| Crystal | Symmetry | System | Functional | Result |
|---|---|---|---|---|
| TiZrSe<sub>2</sub>Te<sub>2</sub> | P3m1, trigonal | +1% [11-20] uniaxial strain, lateral dimensions fixed | r2SCAN+D3(BJ) | lowest optical phonon at the zone centre (negative if imaginary) 23.58 cm⁻¹ |
| HfMgN<sub>2</sub> | R-3m, rhombohedral | at 7.5 GPa | TASK | computed band gap 2.03 eV |
| InScY<sub>2</sub>N<sub>4</sub> | P4mm, tetragonal | - | PBEsol | electron effective mass 0.21 electron masses |
| ZnLi<sub>2</sub>GeS<sub>4</sub> | I-42m, tetragonal | - | LDA | formation energy -0.97 eV per atom |